Computed values

formula, space group, method, elastic tensor component C33 [GPa], elastic tensor component C44 [GPa], polycrystalline Poisson's ratio ν (Hill average), longitudinal sound velocity vl (polycrystalline) [km/s], S-wave velocity of the polycrystalline material [km/s], Debye characteristic temperature from elastic data [K]
Sr2TiNbO6 (strontium titanium niobium oxide), "I4/m, No. 87", DFT (PBEsol), 358.3, 46.32, 0.310, 7.140, 3.745, 539.4
SrAgO2, P4/mmm, HSE06 hybrid DFT, 141.4, 24.57, 0.286, 5.176, 2.832, 382.5